DFT results

With DFT-r2SCAN, we obtain for tetragonal MnPd14Sn (space group P4/mmm) a mean atoms-in-molecules (AIM) charge on Mn of 0.98 e, a mean atoms-in-molecules (AIM) charge on Pd of -0.14 e and a mean atoms-in-molecules (AIM) charge on Sn of 0.94 e.
With DFT-r2SCAN, we obtain for orthorhombic MgNiGe2 (space group Cmcm) a mean atoms-in-molecules (AIM) charge on Mg of 1.61 e, a mean atoms-in-molecules (AIM) charge on Ni of -0.75 e and a mean atoms-in-molecules (AIM) charge on Ge of -0.43 e.
With DFT-r2SCAN, we obtain for luberoite (Pt5Se4) an abs. cross section per particle volume (small sphere in water, 400–700 nm) of 18 μm²/μm³ and an abs. cross section per particle volume (small sphere in water, 700–1350 nm) of 5.1 μm²/μm³.
With r2SCAN+U, we obtain for hexagonal SrNiO3 (space group P6_3mc) a crystal density of 5.39 g/cm^3.
When Na2Se2O7 (phase not stated) is measured, the formation enthalpy is -1319.2 kJ/mol (single crystal, 298.15 K, from enthalpy of dissolution in water, solution calorimetry). With DFT-r2SCAN, we obtain for triclinic Na2Se2O7 (space group P-1) a formation energy from the elements of -1.16 eV per atom.
With r2SCAN+rVV10, we obtain for Mo2TeSe2S (space group P3m1) a real part of the dielectric function at 633 nm of 18 and an optical dielectric constant (imaginary part, 633 nm) of 9.3.
With DFT-r2SCAN, we obtain for monoclinic Tl3Mg2SbS6 (space group C2/m) a d_NN(Sb–S) of 2.52 angstrom, a d_NN(Mg–S) of 2.62 angstrom and a d_NN(Tl–S) of 3.17 angstrom.
Calculations on NiPtCuGa (space group Pmmm) with DFT-r2SCAN yield an ε_2 at 3 eV excluding the intraband (Drude) term of 12 and an ε_2 at 5 eV excluding the intraband (Drude) term of 6.8.
Calculations on SrMg2GeSi (space group I4mm) with DFT-r2SCAN yield an abs. cross section per particle volume (small sphere in water, 400–700 nm) of 12 μm²/μm³ and an abs. cross section per particle volume (small sphere in water, 700–1350 nm) of 2.7 μm²/μm³.
Calculations on hexagonal Sn5Sb (space group P6/mmm) with DFT-r2SCAN yield an ε_2 at 0.5 eV excluding the intraband (Drude) term of 128, an ε_2 at 0.75 eV excluding the intraband (Drude) term of 35, an ε_2 at 1 eV excluding the intraband (Drude) term of 22, an ε_2 at 1.25 eV excluding the intraband (Drude) term of 42, an ε_2 at 1.5 eV excluding the intraband (Drude) term of 34 and an ε_2 at 2 eV excluding the intraband (Drude) term of 29.
With DFT-r2SCAN, we obtain for Ag4TeSe2 (space group P1) a single-crystal elastic constant C44 of 8.8 GPa, a single-crystal elastic constant C55 of 15.3 GPa, a single-crystal elastic constant C66 of 9.9 GPa, a single-crystal elastic constant C14 of 0.4 GPa, a single-crystal elastic constant C15 of 0.4 GPa and a single-crystal elastic constant C16 of 2.0 GPa.
With DFT-r2SCAN, we obtain for tetragonal LaAu4Al4 (space group P4_2/nmc) a formation energy from the elements of -0.62 eV per atom.
Calculations on triclinic Ba2Fe(HP2O7)(P2O7) (space group P1) with r2SCAN+U yield a local magnetic moment on Fe of 4.07 μ_B.
With DFT-r2SCAN, we obtain for Ca2In9Sn (space group P4/mmm) a partial DOS of Ca 3d states at E_F per eV and Ca atom of 0.36, a partial DOS of In 5s states at E_F per eV and In atom of 0.099, a partial DOS of In 5p states at E_F per eV and In atom of 0.30, a partial DOS of Sn 5s states at E_F per eV and Sn atom of 0.084 and a partial DOS of Sn 5p states at E_F per eV and Sn atom of 0.32.
With DFT-r2SCAN, we obtain for orthorhombic Sc3ZrNi2 (space group Pmc2_1) a mean atoms-in-molecules (AIM) charge on Sc of 1.33 e, a mean atoms-in-molecules (AIM) charge on Zr of 1.01 e and a mean atoms-in-molecules (AIM) charge on Ni of -2.50 e.
Calculations on In2CrCl2F2 (space group P-1) with r2SCAN+U+rVV10 yield an average electron effective mass of 0.88 m_0.
Calculations on tetragonal SrAg5In (space group I-4m2) with DFT-r2SCAN yield a number of electrons in occupied 4d states per Ag atom of 9.9, a DOS-weighted average of E − E_F over occupied Ag 4d states of -4.98 eV, a number of electrons in occupied 5s states per In atom of 1.4, a DOS-weighted average of E − E_F over occupied In 5s states of -5.98 eV, a number of electrons in occupied 5p states per In atom of 2.8 and a DOS-weighted average of E − E_F over occupied In 5p states of -2.93 eV.
With r2SCAN+rVV10 shifted to the HSE06 gap, we obtain for Rb2Bi2S3F2 (space group C2/m) a principal refractive index at 589 nm (axis inclined 14° to c) of 2.28, a RI at 589 nm (vibration direction 19° from a) of 3.39 and a n_b(589 nm) of 3.47.
With DFT-HSE06, we obtain for triclinic Au(SeO3)Cl (space group P-1) a calculated E_g (direct) of 2.88 eV, a calculated SOC-corrected band gap of 2.82 eV and a calculated direct band gap with SOC of 2.91 eV.
With DFT-r2SCAN, we obtain for orthorhombic Ti2TaRh5 (space group Pbam) a number of electrons in occupied 3d states per Ti atom of 2.7, a DOS-weighted average of E − E_F over occupied Ti 3d states of -2.86 eV, a number of electrons in occupied 5d states per Ta atom of 3.7, a DOS-weighted average of E − E_F over occupied Ta 5d states of -3.84 eV, a number of electrons in occupied 4d states per Rh atom of 8.3 and a DOS-weighted average of E − E_F over occupied Rh 4d states of -3.29 eV.
With DFT-r2SCAN, we obtain for orthorhombic BiSc2MoO8 (space group Cmmm) an abs. cross section per particle volume (small sphere in water, 400–700 nm) of 5.7 μm²/μm³ and an abs. cross section per particle volume (small sphere in water, 700–1350 nm) of 8.6 μm²/μm³.
Calculations on Fe3B7O13F boracite with r2SCAN+U yield a bandgap pressure coefficient α_P of -4.5 meV/GPa, a calculated ∂E_g/∂(ln V) of 0.65 eV, a calculated derivative of the smallest direct gap with respect to ln V of 0.65 eV, a d ln M/d ln V of 0.02 and a bulk modulus B of 147 GPa.
With r2SCAN+U, we obtain for monoclinic Mn2Cr(PO4)3 (space group C2/c) a magnetic moment per atom of 0.17 Bohr magnetons per atom.
With DFT-r2SCAN, we obtain for monoclinic Na2Cu2ZrSe4 (space group C2/m) a formation energy from the elements of -1.09 eV per atom.